Calculated properties

At the binary-encounter-Bethe (BEB) theory on G0W0 levels//ωB97X-D3(BJ) level, gaseous BH2(iPr) (name: isopropylborane) (remark: not checked against measurements) shows an electron energy at the ionization cross section maximum of 71 eV.
According to r2SCAN on r2SCAN+rVV10 geometries, intact adsorbed BCl3 on clean (110)-oriented GaAs surface (coverage 0.74 per nm²) has a vacuum level with the adsorbate relative to that of the adsorbate-free surface of 0.36 eV.
At the r2SCAN-D4//ωB97X-D3(BJ) level, the reactant complex of the gas-phase protolysis Sc(Me-amd)Cp2 + HCl → ScCp2Cl + HMe-amd (singlet; HMe-amd: N,N'-dimethylacetamidine, Me-amd: N,N'-dimethylacetamidinate) (remark: not checked against measurements) shows a ΔH(298 K) relative to separated reactants of -40.5 kJ/mol.
According to r2SCAN, an O atom (bonded to 2 Ga and 1 Zn; 2.60 Å from the defect) at interstitial H (charge -1; as H on metal; nearest metals Ga at 1.7 Å, In at 1.8 Å, Zn at 3.0 Å, In at 3.0 Å and Zn at 3.1 Å) in amorphous In-Ga-Zn oxide (In:Ga:Zn = 2:1:2) (remark: not checked against measurements; a learned potential made the glass; usually not the lowest form at this charge; includes a lasting rearrangement of the glass; without the cell's charged background, about 0.2 eV higher per unit of positive charge; with the core hole its sign may differ) has an initial-state O 1s core-level shift (CLS) from the mean O binding energy in the defect-free film of -0.21 eV and an initial-state O 1s core-level binding energy shift relative to the same atom in the defect-free structure of -0.20 eV.
According to r2SCAN, the 22 O atoms (those within 4 Å of the defect) at an O vacancy holding two H (charge 0; as two H on metals; the missing O was bonded to 3 Ga; nearest metals Ga at 1.7 Å, Ga at 1.9 Å, Ga at 2.1 Å, Zn at 2.9 Å and Ga at 3.0 Å) in amorphous gallium zinc oxide with an atomic Ga:Zn ratio of 5:1 (remark: not checked against measurements; a learned potential made the glass) has an average initial-state O 1s core-level binding energy shift relative to the same atoms in the defect-free structure of -0.07 eV.
According to HSE06 on r2SCAN geometries, an In atom (bonded to 5 O; 2.42 Å from the defect) at an O vacancy (charge +2; the missing O was bonded to 3 In and 1 Zn; nearest metals Zn at 1.3 Å, In at 2.3 Å, In at 2.4 Å, In at 2.9 Å and Zn at 3.2 Å) in amorphous In-Zn oxide (In:Zn = 5:1) (remark: such values missed their lab check, which had only other elements; a learned potential made the glass; includes a lasting rearrangement of the glass) has an indium-115 quadrupolar coupling C_Q of -348 MHz.
According to r2SCAN on HSE06 geometries, Cr on In's site in bixbyite In2O3 (space group Ia-3) (charge +2, spin 1/2, on the In site with 6 O at a mean 2.19 Å, about C2 symmetry, nucleus: In with 6 O at 2.12 to 2.32 Å, 3.35 Å from the atom with the most spin, mean of 2 alike) has an e²Qq/h of ¹¹⁵In of -90.8 MHz and a Voronoi atomic spin population ρ of 0.005 electrons.
At the r2SCAN level, a Ga atom (bonded to 4 O at 1.83 to 1.90 Å) in amorphous In-Ga-Zn oxide (In:Ga:Zn = 1:2:1) (defect-free, quenched sample 8) (remark: such values missed their lab check; a learned potential made the glass; the sign means little, as η is near 1) shows a ⁷¹Ga NMR quadrupolar coupling parameter C_Q of -18.3 MHz and an electric field gradient asymmetry parameter of 0.90.
At the transition-state theory on rev-vdW-DF2//r2SCAN+rVV10 level, the reaction SiH3CH3(g) + H* → SiH2CH3* + H2(g) (exchange with a surface group; the two bonds swap partners) at a surface Si atom on H-covered Si(111) (1.15 nm² cell) (remark: not checked against measurements) shows a base-10 logarithm of the per-site rate (s⁻¹, per free site) of barrier crossing from the gas at 1 Torr and 400 °C of -13.6, a base-10 logarithm of the per-site rate (s⁻¹, per free site) of barrier crossing from the gas at 1 Torr and 600 °C of -9.8, a base-10 logarithm of the per-site rate (s⁻¹, per free site) of barrier crossing from the gas at 1 Torr and 800 °C of -7.4 and a base-10 logarithm of the per-site rate (s⁻¹, per free site) of barrier crossing from the gas at 1 Torr and 1000 °C of -5.7.
According to r2SCAN+rVV10, the reaction CH3(g) + H* → CH4(g) (abstraction by a radical) at a surface N atom on hydrogen-covered GaN(0001̄) (H on three top atoms in four, 1.05 nm² cell) has a Bader charge of the reacting N atom at the transition state of -1.36 e, a Bader charge of the reacting H atom at the transition state of 0.26 e and a Bader charge of the reacting C atom at the transition state of -0.13 e.
According to rev-vdW-DF2, the elementary step HCOOH* → HCOO* + H* on Rh(211) precovered with 1.7 cyclopentadienyl groups per nm² (1.78 nm² cell) (remark: this method missed its lab check on clean surfaces' barriers; the search may have missed a lower arrangement of the layer) has an activation energy from the adsorbed reactant of 0.27 eV and a reverse barrier referenced to the products adsorbed separately of 1.21 eV.
According to HSE06, interstitial O near the interface of amorphous Hf0.5Zr0.5O2 on amorphous SiO2 (5.8 Å into the amorphous Hf0.5Zr0.5O2 from interface 2, bonded to 2 O at charge +2, bonded to 1 Hf + 2 Zr at charge -2) (remark: one site in one model; the defect moves or rebonds away from this site; not converged with the cell's size; its depth differs with its charge; this method missed its lab check; includes rebonding) has a ΔQ (0/-2) of 22.0 amu^½ Å.
According to r2SCAN, 4H-SiC (P63mc) with Mg on 6.25% of the Si sites (3.0×10²¹ cm⁻³) (periodic array of neutral dopants, site beside 4 C (quasi-cubic), at the undoped r2SCAN lattice, site symmetry 3m, no spin-orbit coupling) (remark: not checked against measurements; another form is close in energy, and other methods may prefer it; the valence band edge is ill-defined) has a computed first moment of the lowest minority-spin in-gap impurity band above the VBM of 0.66 eV, a computed lower band edge of the lowest impurity band in the minority-spin channel inside the gap, above the valence-band top of 0.28 eV, a computed E_top − E_VBM of the lowest minority-spin in-gap impurity band of 1.56 eV, an electron filling of the lowest-energy minority-spin impurity band in the bandgap of 1.0 %, a percentage of the lowest minority-spin impurity band in the gap residing on Mg of 9 % and a contribution of the neighbors of Mg to the lowest minority-spin impurity band in the gap of 61 %.
At the r2SCAN level, a Ga atom (bonded to 4 O; 2.68 Å from the defect) at an O vacancy (charge +2; the missing O was bonded to 2 In and 1 Ga; nearest metals In at 2.3 Å, Ga at 2.7 Å, In at 2.8 Å, Ga at 3.1 Å and Ga at 3.3 Å) in amorphous In-Ga-Zn oxide (In:Ga:Zn = 1:4:1) (remark: such values missed their lab check; a learned potential made the glass) shows a ⁷¹Ga NMR quadrupolar coupling parameter C_Q of 28.1 MHz and an electric field gradient asymmetry parameter of 0.74.
According to optB88-vdW//rev-vdW-DF2, the reaction Si3H8* → SiH3SiHSiH3* + H* on Ni-terminated δ-Ni2Si(100) (axes b < a < c) precovered with 13.4 Si per nm² (1.05 nm² cell) (remark: the same calculation in rev-vdW-DF2 missed its lab check on clean surfaces' barriers; it binds differently on the clean surface) has an ETS(covered) − ETS(clean), both relative to the gas phase of 2.60 eV.
According to r2SCAN, an O atom (bonded to 3 In; 3.34 Å from the defect) at an O vacancy holding one H (charge +1; as H on metal; the missing O was bonded to 2 In and 2 Zn; nearest metals Zn at 1.7 Å, Zn at 1.8 Å, In at 2.5 Å, In at 2.7 Å and Zn at 3.6 Å) in In-Ga-Zn oxide (amorphous, 3:1:1 metal atomic ratio) (remark: not checked against measurements; a learned potential made the glass; without the cell's charged background, about 0.2 eV higher per unit of positive charge; with the core hole its sign may differ) has an initial-state O 1s core-level shift (CLS) from the mean O binding energy in the defect-free film of 0.04 eV and an initial-state O 1s core-level binding energy shift relative to the same atom in the defect-free structure of -0.01 eV.
According to r2SCAN, an ordered alloy with Nb substituting for 1 of 16 Ru atoms in Ru (space group P6₃/mmc) (neutral Ru15Nb cell of symmetry P-6m2) has an average lattice parameter a referred to the host unit cell of 2.717 Å and an average lattice parameter c referred to the host unit cell of 4.298 Å.
According to ωB97X-D3(BJ), the gas-phase protolysis Ti(N(CH3)2)3Cp + HCOOH → Ti(N(CH3)2)3(HCOO) + CpH has a singlet TS entropy relative to isolated reactants (T = 298 K, p = 1 bar) of -178.7 J/(mol K) and a change in zero-point energy on going from the free reactants to the singlet transition state of -12.5 kJ/mol.
At the r2SCAN+rVV10 with PBEsol's Born charges and ε∞ level, a (001) superlattice of perovskite SrTiO3 and SrHfO3 (3 and 1 cation planes in turn, stress-free, space group Pc, pseudocubic axes a ≤ b, single domain at 0 K and fixed strain) (remark: this method missed its lab check; functionals disagree on how polar it is; the cell is polar, so this may be a frozen ferroelectric's response; its symmetry isn't settled; omits the quantum motion that keeps real SrTiO3 non-polar) shows a lowest principal value of the static dielectric constant κ of 66.9, a median eigenvalue of the static permittivity tensor εs of 78.6 and a highest principal value of the static permittivity tensor of 163.
According to r2SCAN+rVV10//rev-vdW-DF2, the reaction Si3H8* + Cl* → SiH3SiH2SiH2* + HCl* on Si-terminated IrSi(011) (axes b < a < c) precovered with 7.6 Cl per nm² (1.57 nm² cell) (remark: the same calculation in rev-vdW-DF2 missed its lab check on clean surfaces' barriers; the layer rearranges into a higher form than its reference, and a lower one may exist; it binds differently on the clean surface; the clean surface's value is doubtful) has an ETS(covered) − ETS(clean), both relative to the gas phase of 2.86 eV.
At the PBE0-D3(BJ)/SMD//B3LYP-D4 level, Mo–N bond cleavage in MoO₂(OH)-NHMoO₂OH (a cluster model of an oxidized molybdenum nitride surface) by HF₂⁻ in aqueous solution (3 further explicit waters, etchant at 1 mol/L, a path on which the metal first binds the new group) (remark: this method missed its lab check; includes the metal's uptake of water; the metal may hold too few waters; forms with a further bridge, which can be much lower, were left out) shows a ΔG of the reactant complex vs. separated reactants (25 °C) of -23.5 kJ/mol, a Gibbs free energy change at 25 °C from the separated reactants to transition state 1 (Mo-F bond-forming step) of 2.2 kJ/mol, a Gibbs free energy change from the separated reactants to the bond-intact intermediate bearing a new non-water ligand on the metal center at 25 °C of -20.1 kJ/mol, a ΔG of TS2 vs. separated reactants (Mo–N cleavage, 25 °C) of -23.7 kJ/mol and a relative Gibbs energy of the post-reaction complex (25 °C, separated reactants as zero) of -87.5 kJ/mol.
According to LAK on r2SCAN geometries, an O atom (bonded to 1 In, 1 Ga and 1 Zn; 2.66 Å from the defect) at interstitial H (charge -1; as H on metal; nearest metals Zn at 1.6 Å, Zn at 1.7 Å, Zn at 2.8 Å, Zn at 2.8 Å and Ga at 3.0 Å) in In-Ga-Zn oxide (amorphous, 2:1:3 metal atomic ratio) (remark: such values missed their lab check; a learned potential made the glass; usually not the lowest form at this charge) has a NQCC C_Q for ¹⁷O of 4.78 MHz.
According to r2SCAN on HSE06 geometries, C on the O site neighboring Fe on the Ga site in beta-Ga₂O₃ (charge +3, spin 2, on the Ga site with 6 O at a mean 2.00 Å and the O site with 3 Ga at a mean 1.87 Å, about Cs symmetry, nucleus: Ga with 3 O at 1.82 to 1.91 Å, 2.64 Å from the atom with the most spin, mean of 2 alike) (remark: the isotropic part lacks core polarization; in a test radical the isotropic part was over 25% off the all-electron value) has a gallium-69 contact hyperfine constant of 13.2 MHz and an axial hyperfine coupling constant b of ⁶⁹Ga (with A∥ = a + 2b) of 1.82 MHz.
According to r2SCAN+rVV10, La-substituted polar orthorhombic HfO₂ with La on 6.25% of cation sites and 1.56% of the O sites vacant to compensate it ((001) film at +3% biaxial strain, one quasi-random Hf30La2O63 cell, uniform polarization reversal with oxygen crossing the cation planes, through Pbcm) (remark: this method missed its lab check; real films switch at far lower fields) has an Ec,int from the path's maximum slope, forward direction of 16.4 MV/cm and an intrinsic switching field from the maximum slope of the energy path, backward of 16.2 MV/cm.
At the DD-PBE0 on HSE06 geometries level, interstitial Ti in Ge (at the measured lattice, charge +2, spin 1, about C3v symmetry, nucleus: Ti with 10 Ge at 2.57 to 2.93 Å, part of the defect and with the most spin) (remark: transition-metal guests' couplings missed their lab check; much of the isotropic part may be the PAW potential's error; the orbital term is left out, and may be large) shows an isotropic part of the ⁴⁷Ti hyperfine tensor of 15.9 MHz.
According to r2SCAN, a suspended 0.48 nm diameter [110]-oriented nanowire of Ta₂Si (space group I4/mcm) (10 atoms per repeat, as Ta6Si4) (remark: this method missed its lab check on elements' work functions; magnetic here, unlike the bulk, perhaps spuriously) has a Φ of 3.81 eV.
According to PBEsol, InAs (space group F4̄3m) (in tension along [210], other stresses relaxed) has a true stress in tension at 15% strain of 7.81 GPa, a true stress in tension at 17.5% strain of 8.54 GPa, a true stress in tension at 20% strain of 8.82 GPa, a true stress in tension at 21.2% strain of 8.80 GPa and a true stress in tension at 22.5% strain of 8.42 GPa.
According to r2SCAN, Hf/C co-substituted zinc-blende AlN with cation-site Hf and anion-site C fractions of 2.08% and 2.08% respectively (stress-free, one quasi-random Al47HfCN47 cell) (remark: not checked against measurements) has a unit-cell dimension a of 4.387 Å.
According to rev-vdW-DF2, C2 adsorbed on Al/Cu-terminated η2-CuAl (001) (b < c < a axis convention) has a closest C(ads)–Al(surf) contact of 1.94 Å, a closest C(ads)–Cu(surf) contact of 2.20 Å and a length of the C–C bond in the adsorbed state of 1.27 Å.
At the r2SCAN (VASP) level, Cu interstitial at the (111) CTB in GaP (space group F4̄3m) (a rotation twin, charge +1, relative to its lowest site in the bulk on the polar fault's lower-energy side) (remark: not checked against measurements; uncertain by about 0.005 eV from the potential step across the fault) shows a relative energy of the site coordinated by 4 P, 5.9 Å from the fault centre towards the anion-terminated face of 0.001 eV and a relative defect energy ΔE at a site with 4 gallium and 6 phosphorus neighbours, 9.1 Å from the fault mid-plane on the cation-face side of 0.488 eV.
At the B3LYP-D4/C-PCM with no outer waters level, [GaI₂(H₂O)₄]+ in water (octahedral, singlet) shows an oxygen–hydrogen bond length for the most positive hydrogen of 0.974 Å, a zero-point vibrational energy of 266.7 kJ/mol and a CN of Ga of 6.
At the optB88-vdW on rev-vdW-DF2 geometries level, an ordered monolayer of the carboxylic acid C7H6O2 (R-COOH → RCOO* + ½ H2, R = phenyl) on pristine Nb(110) (5.21 molecules per nm², 2 per cell) (remark: not checked against measurements; noisy by about 0.05 eV) shows a substrate work function before coating of 4.70 eV.